Simulation summary

Compound, Space group, Theory, Result
SrRh6SiAs3, "P-6m2, no. 187", r2SCAN, plasma frequency 3.39 eV; rms Fermi velocity 3.84 ×10⁵ m/s; resistivity times mean free path 17.5 ×10⁻¹⁶ Ω m²; lowest plasma frequency 3.19 eV; highest plasma frequency 3.48 eV; resistivity times mean free path along best axis 16.6 ×10⁻¹⁶ Ω m²
HfSb, "P2_13, no. 198", r2SCAN, plasma frequency 4.12 eV; rms Fermi velocity 6.07 ×10⁵ m/s; resistivity times mean free path 18.2 ×10⁻¹⁶ Ω m²